| Formula | Space group | Functional | Remark | Magnetization M [μB/atom] |
|---|---|---|---|---|
| copper(II) oxide | P4₂/m | r²SCAN+U | - | 0.00 |
| YTh₂GeSi₄ | Fdd2 | HSE | - | 0.00 |
| Ir₁₀Pt₂Au₁₆Be₁₀Cd₂Al₅ | I4/m | r²SCAN | - | 0.00 |
| NaRhO₃ | R3̄ | r²SCAN | - | 0.00 |
| Mg₃Pt₄Au₂Ga₂Bi | I4/mmm | r²SCAN | - | 0.00 |
| Li₂Mg₂W₂O₉ | P3̄c1 | r²SCAN | - | 0.00 |
| Pd₂SbTe₃ | Cm | r²SCAN+rVV10 | - | 0.00 |
| Li₇TaO₆ | R3 | r²SCAN+rVV10 | - | 0.00 |
| YMn₂Si₂ | I4/mmm | SCAN | - | 0.00 |
| BaCd₂BeO₄ | I4̄2m | HSE | - | 0.00 |
| Ta₂NbRu | Fm3̄m | r²SCAN | - | 0.00 |
| Fe₇Cu₄Si₃ | Cmmm | r²SCAN | - | 1.17 |
| Ba₃Sr₄Ca₂Mg₆Cu₆P₁₂ | P3̄ | HSE | - | 0.00 |
| InNbF₈ | P1 | r²SCAN+rVV10 | - | 0.00 |
| Ba6Mg21Al2 | I4/mmm | r²SCAN | the magnetic order is undecided | 0.03 |
| tetragonal ZrOS | P4/nmm | r²SCAN+rVV10 | - | 0.00 |
| ReAl₂ | I4/mmm | r²SCAN | - | 0.28 |
| Mg3MnNi5 | P-3m1 | r²SCAN | the magnetic order is undecided | 0.00 |
| Mn₄(OH)₉F₇·H₂O | P1 | r²SCAN+rVV10 | the magnetic order is undecided | 0.38 |
| (NH₄)₈TcO₄(IO₄)₇ | P4̄ | HSE06+D3 | - | 0.00 |
| SnSeS | Pnma | r²SCAN+rVV10 | - | 0.00 |
| Ba₉Nb₁₀O₃₀ | P1̄ | r²SCAN | - | 0.00 |
| dimolybdenum phosphide | Pnnm | r²SCAN | - | 0.00 |
| Zn₃Al₄O₉ | C2/m | HSE | - | 0.00 |